Relaxed structures from a DFT study of B on Ga's site at the threading edge (a-type) dislocation in GaN (P63mc)

They can include metastable forms and reference structures, such as a clean host or a free molecule. Learned potentials proposed many of the starting structures, and made any amorphous part.

The defect in the dipole's cell (BGa339N340), relaxed in r2SCAN:
680
Lattice="27.1054 0 -0.0001 1.511 27.6512 -0.0001 0 0 10.3674" pbc="T T T"
Ga 19.52 1.55 -0.001
Ga 16.185 1.609 -0.001
Ga 22.863 1.598 -0.001
Ga 26.254 1.747 0
Ga 12.813 1.763 0
Ga 2.559 1.931 0
Ga 9.423 1.943 0
Ga 4.123 4.736 0.001
Ga 7.866 4.754 0.002
Ga 19.522 7.011 -0.001
Ga 17.973 9.807 0.002
Ga 21.075 9.772 0.002
Ga 14.909 9.947 0.002
Ga 24.167 9.851 0.003
Ga 27.197 10.048 0.002
Ga 11.894 10.138 0.002
Ga 19.519 12.544 0.003
Ga 22.581 12.566 0.003
Ga 16.495 12.696 0.002
Ga 25.591 12.768 0.001
Ga 13.499 12.902 0.001
Ga 1.447 13.063 0
Ga 10.523 13.139 0.002
Ga 4.457 13.281 0.001
Ga 7.515 13.3 0.001
Ga 21.038 15.258 0.001
Ga 18.051 15.424 0.001
Ga 24.02 15.468 0.001
Ga 15.076 15.668 0.002
Ga 26.983 15.772 0.002
Ga 12.076 15.872 0.004
Ga 2.899 15.982 0.003
Ga 9.039 16.039 0.004
Ga 5.977 16.081 0.002
Ga 16.73 18.418 0.005
Ga 25.329 18.479 0.005
Ga 13.695 18.609 0.005
Ga 1.275 18.687 0.005
Ga 18.845 21.11 0.002
Ga 23.213 21.133 0.001
Ga 15.563 21.286 0
Ga 26.511 21.332 0
Ga 12.315 21.446 0.001
Ga 2.677 21.486 0
Ga 5.944 21.53 0.049
Ga 9.065 21.515 0.049
Ga 21.031 23.696 0.006
Ga 17.52 23.893 0.005
Ga 24.55 23.911 0.005
Ga 14.134 24.071 0.001
Ga 27.958 24.095 0.001
Ga 4.213 24.223 0
Ga 10.792 24.207 0
Ga 19.343 26.489 -0.001
Ga 22.721 26.49 0
Ga 15.934 26.656 0.002
Ga 26.146 26.66 0.002
Ga 2.452 26.83 0.001
Ga 12.544 26.827 0.001
Ga 5.837 26.986 0
Ga 9.173 26.985 0
Ga 7.506 18.874 0.051
N 17.976 9.816 1.948
N 21.078 9.778 1.946
N 24.172 9.859 1.946
N 14.904 9.958 1.949
N 27.213 10.057 1.944
N 11.876 10.156 1.947
N 3.038 10.389 1.926
N 8.943 10.432 1.927
N 5.99 10.664 1.903
N 19.525 12.561 1.938
N 22.574 12.582 1.938
N 16.501 12.708 1.943
N 25.584 12.778 1.941
N 13.506 12.922 1.946
N 1.44 13.074 1.938
N 10.527 13.162 1.942
N 4.447 13.321 1.933
N 7.527 13.34 1.933
N 21.037 15.294 1.921
N 18.045 15.431 1.934
N 24.024 15.474 1.933
N 15.078 15.689 1.946
N 26.978 15.787 1.942
N 12.081 15.89 1.945
N 2.892 16 1.941
N 5.991 16.134 1.943
N 9.038 16.094 1.944
N 19.571 18.11 1.912
N 22.487 18.127 1.911
N 16.688 18.441 1.942
N 25.368 18.498 1.94
N 13.675 18.624 1.946
N 1.293 18.698 1.944
N 4.386 18.805 1.935
N 10.617 18.761 1.936
N 18.579 21.151 1.932
N 23.473 21.172 1.931
N 7.507 24.266 1.95
N 19.521 1.527 1.965
N 16.187 1.583 1.966
N 22.862 1.569 1.966
N 12.808 1.737 1.966
N 26.26 1.716 1.965
N 2.564 1.906 1.967
N 9.418 1.922 1.968
N 5.995 2.083 1.975
N 17.879 4.275 1.961
N 21.166 4.26 1.96
N 24.477 4.33 1.962
N 14.581 4.368 1.962
N 0.734 4.494 1.964
N 11.239 4.536 1.965
N 4.169 4.709 1.973
N 7.817 4.728 1.974
N 19.524 7.007 1.955
N 22.735 7.028 1.955
N 16.32 7.073 1.956
N 25.957 7.144 1.955
N 13.118 7.216 1.957
N 2.095 7.365 1.954
N 9.891 7.419 1.955
N 5.212 7.804 1.953
N 6.782 7.815 1.954
N 7.508 19.087 2.032
N 15.467 21.297 1.952
N 26.602 21.338 1.951
N 6.137 21.419 2.035
N 8.874 21.407 2.037
N 12.252 21.438 1.954
N 2.74 21.473 1.954
N 21.03 23.635 1.982
N 17.503 23.88 1.97
N 24.566 23.895 1.969
N 14.116 24.051 1.963
N 27.976 24.069 1.962
N 4.244 24.173 1.962
N 10.762 24.161 1.963
N 19.347 26.456 1.971
N 22.717 26.455 1.971
N 15.93 26.629 1.967
N 26.15 26.628 1.966
N 2.462 26.792 1.966
N 12.534 26.793 1.966
N 5.835 26.959 1.966
N 9.175 26.96 1.967
Ga 19.913 19.936 2.496
Ga 22.143 19.952 2.495
Ga 17.848 0.669 2.591
Ga 21.194 0.667 2.591
Ga 14.465 0.82 2.593
Ga 24.592 0.816 2.593
Ga 0.899 0.984 2.593
Ga 11.073 0.989 2.593
Ga 4.309 1.164 2.592
Ga 7.679 1.165 2.591
Ga 16.213 3.434 2.592
Ga 19.52 3.377 2.592
Ga 22.834 3.417 2.592
Ga 12.875 3.582 2.592
Ga 26.192 3.558 2.592
Ga 2.486 3.748 2.597
Ga 9.496 3.767 2.597
Ga 5.995 3.964 2.598
Ga 17.907 6.12 2.593
Ga 21.136 6.104 2.593
Ga 14.682 6.215 2.592
Ga 24.377 6.173 2.592
Ga 0.532 6.332 2.591
Ga 11.447 6.379 2.592
Ga 3.821 6.535 2.593
Ga 8.174 6.557 2.594
Ga 19.519 8.847 2.595
Ga 16.399 8.916 2.596
Ga 22.651 8.867 2.595
Ga 25.76 8.981 2.596
Ga 13.32 9.062 2.596
Ga 1.705 9.193 2.597
Ga 10.289 9.255 2.598
Ga 4.613 9.563 2.591
Ga 7.379 9.58 2.591
Ga 17.977 11.649 2.595
Ga 21.058 11.608 2.594
Ga 24.134 11.691 2.595
Ga 14.941 11.802 2.595
Ga 27.157 11.9 2.593
Ga 11.939 12.012 2.593
Ga 3.016 12.214 2.592
Ga 8.971 12.257 2.594
Ga 5.992 12.423 2.593
Ga 19.51 14.378 2.592
Ga 22.576 14.399 2.591
Ga 16.495 14.541 2.593
Ga 25.586 14.61 2.591
Ga 13.517 14.771 2.593
Ga 1.445 14.905 2.593
Ga 10.512 15.003 2.592
Ga 4.466 15.134 2.593
Ga 7.507 15.149 2.597
Ga 21.036 17.09 2.577
Ga 18.054 17.25 2.588
Ga 24.015 17.292 2.588
Ga 15.123 17.536 2.593
Ga 26.943 17.624 2.593
Ga 12.103 17.726 2.594
Ga 2.871 17.821 2.595
Ga 9.022 17.936 2.594
Ga 5.98 17.972 2.595
Ga 16.968 20.264 2.588
Ga 25.094 20.314 2.588
Ga 1.151 20.521 2.587
Ga 13.822 20.455 2.586
Ga 4.391 20.616 2.59
B 7.507 20.637 2.584
Ga 10.608 20.576 2.59
Ga 19.153 22.91 2.593
Ga 22.911 22.928 2.593
Ga 15.749 23.115 2.586
Ga 26.33 23.152 2.587
Ga 2.587 23.297 2.589
Ga 5.925 23.317 2.591
Ga 9.083 23.306 2.591
Ga 12.408 23.266 2.589
Ga 21.031 25.54 2.589
Ga 17.593 25.714 2.592
Ga 24.478 25.726 2.592
Ga 14.193 25.886 2.592
Ga 27.897 25.901 2.592
Ga 4.19 26.028 2.59
Ga 10.814 26.019 2.59
Ga 7.506 26.101 2.591
N 7.504 20.65 4.268
N 17.911 6.125 4.547
N 21.129 6.111 4.546
N 14.707 6.215 4.546
N 24.351 6.178 4.545
N 0.451 6.323 4.542
N 11.532 6.365 4.543
N 3.564 6.492 4.522
N 8.437 6.513 4.523
N 19.516 8.841 4.54
N 16.401 8.905 4.54
N 22.645 8.861 4.539
N 13.338 9.045 4.539
N 25.744 8.969 4.537
N 1.666 9.171 4.533
N 10.332 9.228 4.535
N 4.541 9.545 4.503
N 7.454 9.562 4.504
N 17.967 11.632 4.534
N 21.057 11.594 4.534
N 24.142 11.674 4.533
N 14.936 11.785 4.537
N 27.161 11.884 4.534
N 11.938 11.985 4.537
N 3.009 12.201 4.524
N 8.977 12.243 4.526
N 5.991 12.38 4.513
N 19.499 14.349 4.523
N 22.589 14.371 4.523
N 16.49 14.529 4.532
N 25.593 14.599 4.53
N 13.512 14.751 4.538
N 1.448 14.893 4.532
N 10.515 14.97 4.533
N 4.461 15.095 4.528
N 7.5 15.115 4.531
N 21.038 17.014 4.494
N 18.081 17.247 4.518
N 23.992 17.29 4.517
N 15.144 17.52 4.538
N 26.924 17.614 4.536
N 12.114 17.713 4.541
N 2.861 17.811 4.538
N 5.948 17.896 4.531
N 9.049 17.859 4.531
N 20.244 19.858 4.544
N 21.815 19.869 4.543
N 17.125 20.252 4.546
N 24.941 20.306 4.544
N 13.891 20.453 4.547
N 28.19 20.523 4.545
N 4.303 20.63 4.538
N 10.693 20.585 4.539
N 5.874 23.394 4.544
N 9.133 23.38 4.545
N 17.844 0.694 4.559
N 21.197 0.694 4.559
N 14.467 0.846 4.557
N 24.589 0.847 4.556
N 0.893 1.021 4.558
N 11.079 1.02 4.558
N 4.314 1.199 4.562
N 7.674 1.199 4.563
N 19.519 3.393 4.553
N 22.831 3.438 4.553
N 16.215 3.451 4.554
N 12.884 3.599 4.554
N 26.182 3.58 4.554
N 2.473 3.764 4.561
N 9.51 3.778 4.562
N 5.996 4.025 4.574
N 19.204 22.937 4.565
N 22.862 22.957 4.564
N 15.776 23.128 4.556
N 26.304 23.169 4.555
N 2.565 23.325 4.553
N 12.429 23.288 4.554
N 21.031 25.575 4.566
N 17.6 25.737 4.56
N 24.471 25.753 4.559
N 14.201 25.913 4.557
N 27.889 25.934 4.556
N 4.178 26.077 4.555
N 7.505 26.127 4.557
N 10.826 26.063 4.556
Ga 4.885 7.72 5.087
Ga 7.112 7.736 5.088
Ga 7.507 18.855 5.114
Ga 5.928 21.537 5.107
Ga 9.082 21.522 5.108
Ga 19.52 1.55 5.182
Ga 16.185 1.609 5.183
Ga 22.863 1.598 5.183
Ga 26.253 1.748 5.183
Ga 12.814 1.764 5.183
Ga 2.558 1.931 5.184
Ga 9.424 1.943 5.183
Ga 5.995 2.118 5.181
Ga 17.88 4.29 5.182
Ga 21.163 4.277 5.182
Ga 24.469 4.35 5.18
Ga 14.589 4.383 5.18
Ga 0.713 4.508 5.178
Ga 11.26 4.545 5.178
Ga 4.123 4.736 5.185
Ga 7.866 4.754 5.185
Ga 19.522 7.011 5.183
Ga 22.721 7.033 5.182
Ga 16.332 7.074 5.182
Ga 25.912 7.146 5.18
Ga 13.165 7.212 5.18
Ga 1.948 7.355 5.18
Ga 10.042 7.405 5.181
Ga 17.973 9.807 5.186
Ga 21.075 9.772 5.186
Ga 14.909 9.947 5.185
Ga 24.167 9.851 5.186
Ga 27.197 10.047 5.185
Ga 11.894 10.138 5.185
Ga 3.014 10.383 5.18
Ga 8.969 10.425 5.18
Ga 5.991 10.583 5.169
Ga 19.519 12.544 5.187
Ga 22.581 12.566 5.187
Ga 16.495 12.696 5.185
Ga 25.59 12.767 5.184
Ga 13.499 12.902 5.185
Ga 1.446 13.063 5.183
Ga 10.524 13.136 5.184
Ga 4.455 13.279 5.182
Ga 7.515 13.299 5.184
Ga 21.038 15.258 5.184
Ga 18.051 15.424 5.185
Ga 24.02 15.468 5.184
Ga 15.077 15.668 5.185
Ga 26.982 15.771 5.185
Ga 12.077 15.87 5.187
Ga 2.898 15.98 5.186
Ga 9.043 16.033 5.187
Ga 5.973 16.074 5.187
Ga 19.647 18.095 5.182
Ga 22.415 18.112 5.182
Ga 16.731 18.418 5.189
Ga 25.328 18.479 5.189
Ga 13.697 18.609 5.187
Ga 1.273 18.687 5.187
Ga 4.379 18.799 5.192
Ga 10.62 18.751 5.192
Ga 18.846 21.11 5.185
Ga 23.212 21.133 5.184
Ga 15.566 21.286 5.182
Ga 26.508 21.332 5.182
Ga 12.324 21.445 5.183
Ga 2.67 21.486 5.182
Ga 21.031 23.696 5.189
Ga 17.521 23.893 5.188
Ga 24.55 23.912 5.188
Ga 14.135 24.072 5.184
Ga 27.957 24.095 5.184
Ga 4.21 24.229 5.182
Ga 10.795 24.214 5.183
Ga 7.506 24.281 5.188
Ga 19.343 26.489 5.183
Ga 22.721 26.491 5.183
Ga 15.935 26.657 5.185
Ga 26.145 26.66 5.185
Ga 2.451 26.833 5.183
Ga 12.545 26.829 5.183
Ga 5.836 26.988 5.183
Ga 9.174 26.986 5.183
N 19.521 1.528 7.148
N 16.189 1.585 7.149
N 22.86 1.57 7.149
N 12.812 1.742 7.149
N 26.256 1.721 7.148
N 17.88 4.276 7.144
N 21.166 4.261 7.144
N 24.476 4.332 7.145
N 14.583 4.37 7.146
N 0.733 4.495 7.148
N 11.24 4.536 7.149
N 19.524 7.007 7.138
N 22.735 7.029 7.138
N 16.321 7.074 7.139
N 25.957 7.144 7.139
N 13.119 7.215 7.141
N 2.094 7.364 7.137
N 9.892 7.418 7.138
N 5.212 7.802 7.136
N 6.781 7.813 7.137
N 17.976 9.816 7.131
N 21.078 9.778 7.13
N 24.171 9.859 7.13
N 14.905 9.957 7.133
N 27.212 10.056 7.128
N 11.877 10.152 7.131
N 3.036 10.384 7.109
N 8.943 10.427 7.11
N 5.989 10.659 7.086
N 19.526 12.561 7.122
N 22.574 12.582 7.121
N 16.502 12.707 7.127
N 25.583 12.777 7.124
N 13.508 12.921 7.13
N 1.438 13.072 7.122
N 10.531 13.148 7.124
N 4.44 13.306 7.115
N 7.527 13.326 7.115
N 21.037 15.293 7.105
N 18.046 15.43 7.117
N 24.023 15.473 7.116
N 15.081 15.688 7.129
N 26.975 15.786 7.126
N 12.085 15.886 7.128
N 2.888 15.996 7.124
N 9.055 16.049 7.128
N 5.973 16.086 7.127
N 19.572 18.11 7.095
N 22.487 18.127 7.095
N 16.69 18.441 7.126
N 25.366 18.498 7.124
N 13.68 18.624 7.13
N 1.288 18.698 7.128
N 4.388 18.807 7.136
N 7.51 18.842 7.073
N 10.617 18.763 7.136
N 18.584 21.152 7.115
N 23.468 21.173 7.114
N 15.482 21.298 7.134
N 26.587 21.34 7.133
N 12.301 21.445 7.138
N 2.693 21.48 7.137
N 5.917 21.542 7.078
N 9.095 21.529 7.078
N 14.128 24.058 7.145
N 27.964 24.076 7.145
N 4.21 24.213 7.146
N 10.796 24.201 7.146
N 7.507 24.263 7.149
N 26.146 26.632 7.15
N 2.451 26.806 7.148
N 12.546 26.808 7.149
N 2.563 1.908 7.151
N 9.419 1.924 7.152
N 5.995 2.086 7.158
N 4.169 4.709 7.157
N 7.817 4.729 7.158
N 21.03 23.636 7.166
N 17.507 23.882 7.154
N 24.562 23.896 7.153
N 19.348 26.457 7.155
N 22.716 26.457 7.154
N 15.934 26.633 7.15
N 5.833 26.964 7.15
N 9.178 26.964 7.15
Ga 19.914 19.935 7.68
Ga 22.142 19.951 7.679
Ga 7.504 20.651 7.749
Ga 17.848 0.67 7.775
Ga 21.193 0.669 7.775
Ga 14.467 0.823 7.777
Ga 24.589 0.819 7.777
Ga 0.894 0.993 7.778
Ga 11.079 0.997 7.778
Ga 4.309 1.167 7.775
Ga 7.679 1.169 7.775
Ga 16.214 3.435 7.776
Ga 19.52 3.377 7.776
Ga 22.833 3.419 7.776
Ga 12.877 3.585 7.776
Ga 26.189 3.561 7.776
Ga 2.485 3.75 7.781
Ga 9.496 3.768 7.78
Ga 5.995 3.966 7.781
Ga 17.907 6.121 7.777
Ga 21.136 6.104 7.776
Ga 14.683 6.216 7.776
Ga 24.376 6.174 7.776
Ga 0.531 6.332 7.775
Ga 11.447 6.379 7.775
Ga 3.82 6.534 7.777
Ga 8.174 6.556 7.778
Ga 19.519 8.847 7.779
Ga 16.4 8.916 7.78
Ga 22.651 8.867 7.779
Ga 25.759 8.981 7.78
Ga 13.322 9.061 7.78
Ga 1.703 9.191 7.781
Ga 10.29 9.252 7.781
Ga 4.612 9.56 7.775
Ga 7.378 9.577 7.774
Ga 17.978 11.649 7.779
Ga 21.058 11.608 7.778
Ga 24.133 11.691 7.778
Ga 14.943 11.801 7.779
Ga 27.154 11.899 7.777
Ga 11.943 12.005 7.778
Ga 3.011 12.206 7.777
Ga 8.972 12.25 7.777
Ga 5.989 12.416 7.777
Ga 19.511 14.378 7.776
Ga 22.575 14.399 7.775
Ga 16.497 14.541 7.776
Ga 25.584 14.609 7.775
Ga 13.521 14.77 7.776
Ga 1.441 14.903 7.776
Ga 10.524 14.981 7.779
Ga 4.452 15.111 7.78
Ga 7.507 15.131 7.779
Ga 21.036 17.09 7.76
Ga 18.056 17.249 7.772
Ga 24.015 17.291 7.772
Ga 15.126 17.534 7.777
Ga 26.94 17.622 7.777
Ga 12.11 17.723 7.776
Ga 2.865 17.818 7.777
Ga 5.969 17.911 7.773
Ga 9.034 17.877 7.773
Ga 16.977 20.263 7.772
Ga 25.086 20.314 7.772
Ga 1.128 20.52 7.773
Ga 13.847 20.455 7.772
Ga 4.332 20.637 7.768
Ga 10.667 20.597 7.768
Ga 19.155 22.91 7.777
Ga 22.908 22.929 7.777
Ga 15.756 23.117 7.77
Ga 26.323 23.154 7.77
Ga 2.57 23.307 7.772
Ga 9.136 23.348 7.767
Ga 12.425 23.275 7.772
Ga 5.873 23.36 7.767
Ga 21.031 25.541 7.773
Ga 17.595 25.716 7.775
Ga 24.476 25.728 7.775
Ga 14.199 25.892 7.775
Ga 27.892 25.907 7.776
Ga 10.829 26.042 7.776
Ga 4.175 26.052 7.776
Ga 7.506 26.106 7.774
N 17.844 0.694 9.743
N 21.197 0.694 9.743
N 14.467 0.846 9.741
N 24.589 0.847 9.74
N 0.893 1.019 9.743
N 11.079 1.019 9.743
N 4.314 1.198 9.746
N 7.674 1.198 9.747
N 19.519 3.393 9.737
N 22.831 3.438 9.737
N 16.215 3.451 9.737
N 12.884 3.598 9.738
N 26.182 3.579 9.738
N 2.473 3.763 9.745
N 9.51 3.778 9.746
N 17.911 6.125 9.73
N 21.129 6.111 9.73
N 14.707 6.215 9.73
N 24.351 6.178 9.729
N 0.451 6.323 9.726
N 11.532 6.365 9.727
N 3.564 6.492 9.707
N 8.437 6.513 9.707
N 19.516 8.841 9.724
N 16.401 8.906 9.724
N 22.645 8.861 9.723
N 13.338 9.045 9.723
N 25.744 8.969 9.721
N 1.666 9.171 9.717
N 10.332 9.228 9.719
N 4.541 9.545 9.687
N 7.454 9.562 9.688
N 17.967 11.632 9.718
N 21.057 11.594 9.717
N 24.142 11.674 9.717
N 14.935 11.785 9.721
N 27.162 11.884 9.718
N 11.937 11.986 9.722
N 3.01 12.202 9.709
N 8.977 12.244 9.71
N 5.991 12.381 9.698
N 19.498 14.35 9.707
N 22.589 14.371 9.707
N 16.49 14.529 9.716
N 25.593 14.599 9.714
N 13.512 14.752 9.722
N 1.449 14.895 9.716
N 10.513 14.974 9.721
N 4.462 15.099 9.716
N 7.5 15.115 9.714
N 21.038 17.014 9.678
N 18.081 17.247 9.701
N 23.993 17.29 9.701
N 15.142 17.521 9.722
N 26.926 17.614 9.72
N 12.112 17.714 9.722
N 2.863 17.812 9.719
N 5.973 17.912 9.73
N 9.023 17.875 9.732
N 20.244 19.858 9.729
N 21.815 19.87 9.728
N 17.124 20.253 9.731
N 24.942 20.306 9.729
N 13.888 20.454 9.734
N 28.194 20.524 9.733
N 4.327 20.646 9.738
N 10.669 20.602 9.738
N 7.502 20.655 9.684
N 19.204 22.937 9.75
N 22.862 22.957 9.749
N 15.775 23.127 9.741
N 26.304 23.169 9.74
N 2.564 23.326 9.736
N 12.43 23.289 9.737
N 5.872 23.366 9.743
N 9.135 23.352 9.743
N 17.6 25.737 9.744
N 24.471 25.752 9.743
N 14.201 25.913 9.741
N 27.889 25.933 9.741
N 4.179 26.074 9.743
N 7.505 26.125 9.737
N 10.824 26.061 9.743
N 5.996 4.024 9.758
N 21.031 25.575 9.75
Ga 4.885 7.72 10.271
Ga 7.112 7.736 10.272
Ga 5.995 2.118 10.365
Ga 17.88 4.29 10.366
Ga 21.163 4.277 10.366
Ga 24.469 4.349 10.364
Ga 14.588 4.383 10.364
Ga 0.714 4.508 10.362
Ga 11.26 4.545 10.362
Ga 22.721 7.033 10.366
Ga 16.332 7.074 10.366
Ga 25.913 7.146 10.364
Ga 13.165 7.213 10.364
Ga 1.948 7.355 10.364
Ga 10.042 7.405 10.365
Ga 3.015 10.384 10.364
Ga 8.969 10.425 10.364
Ga 5.991 10.584 10.353
Ga 19.647 18.095 10.366
Ga 22.415 18.112 10.366
Ga 4.383 18.802 10.363
Ga 10.617 18.754 10.364
Ga 7.506 24.276 10.36
